chalcopyrite magnesium silicon arsenide (110) surface [I-42d, #122], slab thickness = 6.3 Å by PET-OMAD-S (machine-learned potential) → surface energy 0.69 J m-2